Calculated properties

According to r²SCAN, intermetallic IrNi4 (Immm, No. 71) has a DOS within ~0.2 eV of EF of 1.269 states/eV per atom, a spin polarization near EF of -50.98 % and a maximum site-projected spin moment of 0.856 μ_B.